DFT results

With PBEsol, we obtain for Mg4In8Sb3As (space group Cm) a mean interatomic distance between antimony and its 7 nearest neighbouring atoms of 3.082 Å and a mean interatomic distance between arsenic and its 7 nearest neighbouring atoms of 2.868 Å.